Computed values

r²SCAN gives an O atom (bonded to 3 In and 1 Zn; 3.95 Å from the defect) at interstitial H (charge -1; as H on metal; nearest metals Zn at 1.6 Å, In at 1.9 Å, Ga at 3.4 Å, Zn at 3.5 Å and Zn at 3.5 Å) in amorphous In-Ga-Zn-O (In:Ga:Zn = 2:1:2) (remark: not checked against measurements; a learned potential made the glass; usually not the lowest form at this charge; without the cell's charged background, about 0.2 eV higher per unit of positive charge; with the core hole its sign may differ) an initial-state O 1s binding-energy shift (relative to its element's mean in the defect-free film) of 0.08 eV and an initial-state O 1s binding-energy shift (relative to the same atom without the defect) of -0.01 eV.